Calculated properties

Compound  Symmetry  System  Theory  Remark  Result
In2N3Y  Immm, #71  -  PW91  -  calculated min. direct gap 0.471 eV
(11-20)-oriented CuGaSTe surface  R3m, #160  7.9-Å-thick slab  DFT-PBEsol  -  calculated energy gap 0.71 eV
(010)-oriented Hf3N5Zr2 surface  Immm, #71  9.0-Å-thick slab  DFT (LDA)  doubtful: it includes the strain energy of another functional's geometry  E_surf 2.04 J/m2
(11-20)-oriented AsLi3 surface  P6/mmm, #191  11.3-Å-thick slab  DFT-PBE  -  calculated energy gap 0.86 eV
GaInS2  P6_3mc, #186  -  rVV10  -  formation energy -0.65 eV atom⁻¹
CNNbTa  Pmm2, #25  neutral Ta vacancy (next to 4 C and 2 N), 32-atom cell, μi = μi(pure element)  DFT-PBE  -  E_form 4.23 eV
In3GaTe2Se2  P3m1  neutral Te vacancy (site 1 of 2), 32-atom cell, from the pure elements  DFT (LDA)  doubtful: it includes the strain energy of another functional's geometry  E_form 1.89 eV
As3Ga5P2  Cm, #8  -  DFT-PBEsol  -  lattice parameter a 13.05 angstrom; unit-cell edge length b 3.939 angstrom; lattice parameter c 9.647 angstrom; ρ 4.887 g cm⁻³; ⟨dNN⟩ 2.392 angstrom; angle β between the conventional lattice vectors a and c 119.5 degrees